crystal & symmetry & case & method & remark & result \\
\hline
α-aluminum oxide & R-3c & nearest-neighbor $\mathrm{Si_{Al}}$–$\mathrm{Zr_{Al}}$ pair & DFT-HSE06 & some electrons of Si_Al–Zr_Al(-3) may be the host's own & M$_{tot}$ (q = -3) 1 μ_B \\
hexagonal gallium(III) nitride & - & nearest-neighbor $\mathrm{Mg_{Ga}}$–$\mathrm{Zn_{Ga}}$ pair & DFT-HSE06 & - & M$_{tot}$ (q = 0) 2 μ_B; M$_{tot}$ (q = -1) 1 μ_B; M$_{tot}$ (q = -2) 0 μ_B \\
4H-silicon carbide & P6$_3$mc & nearest-neighbor $\mathrm{V_{C}}$–$\mathrm{V_{C}}$ pair & DFT-HSE06 & - & M$_{tot}$ (q = -2) 0 μ_B \\
diamond cubic silicon & Fd-3m & nearest-neighbor $\mathrm{N_{Si}}$–$\mathrm{Se_{Si}}$ pair & DFT-HSE06 & - & M$_{tot}$ (q = +1) 0 μ_B; M$_{tot}$ (q = 0) 1 μ_B \\